{"compound": "Hf4Sc3Zr4", "space_group": "P-1", "system": "neutral Hf vacancy (next to 2 Hf, 5 Sc and 5 Zr), cell size N_atoms = 44", "method": "DFT (PBEsol)", "D(E) averaged from about 0.4 eV below to about 0.4 eV above EF [states/eV per atom]": 1.368}